Computed values

crystal  symmetry  system  method  work function [eV]
Li2AgIn2  R-3m  (01-15) surface  r2SCAN  4.01